Simulation summary

Within LAK ΔSCF on r2SCAN geometries, an O atom (bonded to 3 Al at 1.76 to 1.83 Å; 2.5 Å from the defect's centre; 3.3 Å into the amorphous Al2O3 from the electrode's outer plane) at an O vacancy (3.7 Å into the amorphous Al2O3 from the electrode's outer plane) in a stack of Mo(110)/amorphous Al2O3/Mo(110) with an excess of 6.2 O atoms nm⁻² (remark: atoms' shifts narrowly missed their lab check; one small model of the interface; the stack has a lower, rebuilt form; the shift's zero is unsure by a few tenths of an eV) is found to have an O 1s core-level shift relative to the mean binding energy 3 to 5.5 Å from the metal in defect-free amorphous Al2O3 of 0.17 eV. An O atom (bonded to C, and to 2 La of the surface) of intact adsorbed HCOOH on La2O3(0001) (hexagonal phase, clean surface) (adsorbed at a surface density of 0.83 × 10¹⁴ per cm²) was studied in r2SCAN ΔSCF on r2SCAN+rVV10 geometries (remark: its lab check passed, but had no case like this; the substrate's O line converged slowly; at best metastable, as a reacted form is lower; a bond of the surface opens; a little less sure, as it converged slowly), where its oxygen 1s core-electron binding energy shift (ΔCEBE) from the same level in the substrate equals 2.02 eV and its final-state contribution to the O 1s core-level shift relative to the substrate peak equals 1.25 eV.